{"formula": "monoclinic Nb₂WRu₄Co", "sg": "C2/m", "xc": "vdW-DF3-opt1", "cell volume per atom [Å^3/atom]": 14.3}
{"formula": "Nb4Mo8IrRh3", "sg": "Cm", "case": "-1.5% biaxial strain in the (001) plane", "xc": "SevenNet-0 (machine-learned potential)", "cell volume per atom [Å^3/atom]": 15.9}